Formula & Space group & Method & B/G ratio & Longitudinal wave velocity [km s⁻¹] & S-wave velocity V_S [km s⁻¹] & Mean acoustic wave velocity [km s⁻¹] & Debye characteristic temperature [K] & Amorphous limit of the lattice thermal conductivity [W/(m K)] \\
\hline
Li4Ba2SrAs4 (lithium barium strontium arsenide) & Immm & DFT (r2SCAN) & 1.33 & 4.32 & 2.65 & 2.92 & 305 & 0.66 \\